| crystal | case | method | shortest distance from the molecule's C to the surface's Mo [Å] | shortest distance from the molecule's O to the surface's Mo [Å] | largest O-C bond stretch on adsorption [%] | net Bader charge on the adsorbed molecule [e] |
|---|---|---|---|---|---|---|
| clean molybdenum (110) surface | hexafluoroacetylacetone (enol) adsorbed, simulation cell cross-section 1.12 nm² | r²SCAN+rVV10 | 2.16 | 2.10 | 14 | -1.72 |